Computed values

Na3PO3S in R3c | HSE06 | calculated E_g^dir: 5.25 eV
Sc3Ti2Sb3 in P63/mcm | PBEsol | formation energy: -0.8 eV atom⁻¹
Hf2NBr2 in P-3m1 | r2SCAN+rVV10, from the optical spectrum | ħω_p (Drude): 4.12 eV
CaAl2O4 in P21 | r²SCAN | formation energy: -3.3 eV atom⁻¹ [observed: CaAl2O4 (P21/c): formation enthalpy = -2326.3 kJ/mol (298.15 K)]
NaTlCl4 in I4_1/a | r²SCAN | net magnetic moment μ: 0.0 μB/atom
LiZnAs in P6_3mc, gap: HSE06, wavelength: 1550, thickness: 500 | r2SCAN with independent particles and HSE06's gap | difference in optical absorption threshold between polarizations: 0.29 eV | absorption coefficient at 1550 nm: 0.00 per μm | theoretical maximum solar cell efficiency for a film 500 nm thick: 29.9 % | independent-particle electronic dielectric constant: 10.95
CsZn4P3 in P4/mmm | r²SCAN | calculated density: 4.72 g/cm3 | signed distance to the hull of all other phases (positive above): -46 meV atom⁻¹ | atomisation energy per atom: 2.51 eV atom⁻¹
Ba3In2O6 in I4/mmm | HSE06 | calculated E_g^dir: 2.84 eV